Computed values

Q: What does DFT (PBE) give for InGa3B2N6 (P3m1)?
A: The calculated smallest direct gap is 0.925 eV.

Q: What does PBE0@PBE give for SnSi2 (C2/m)?
A: The calculated smallest direct gap is 1.754 eV.